First-principles data

Zn2SSe [Cm], +5.4% shear strain between [001] and [010]; HSE06@PBE; computed lowest direct bandgap 2.675 eV
AlBN2 [Amm2]; PET-OMAD-S (machine-learned potential) (remark: doubtful: it includes the strain energy of another functional's geometry); formation energy from the elements -0.84 eV/atom
MnC2O6 [P2_1/c]; LDA; net magnetic moment μ 0.33 Bohr magnetons per atom
MoVS4 [P-6m2], -2% uniaxial strain along [1-100]; rev-vdW-DF2; a 3.121 angstrom; c-axis length 12.11 angstrom; calculated density 4.418 g/cm3; average nearest-neighbor distance 2.363 angstrom; minimum first-shell distance around V 2.335 angstrom; maximum distance from V to its first-shell neighbors 2.351 angstrom